Calculated properties

Within GGA-PBEsol, the (110) surface of ScVAu4 in P4/mmm (9.7 Å film) (remark: doubtful) is found to have a spin polarisation of the electronic states near the Fermi level of 16.63 %.
A neutral Cu vacancy in Co2NiCu in P3m1 (36-atom cell, from the pure elements) was studied in r²SCAN, where its energy of formation equals 1.3 eV.
Within GGA-PBEsol, ScIrGa2 in Cmcm is found to have a minimum optical phonon frequency ω_min at the Γ point (imaginary modes negative) of 65.00 cm-1.
The (110) surface of CsCl-type CaPd in Pm-3m (14.7 Å film) was studied in HISS, where its work function Φ equals 3.1 eV.